r2SCAN gives WTiSn2Te8 in C2/m a mean bond length between the Te site and its 3 nearest neighbours of 2.882 angstrom.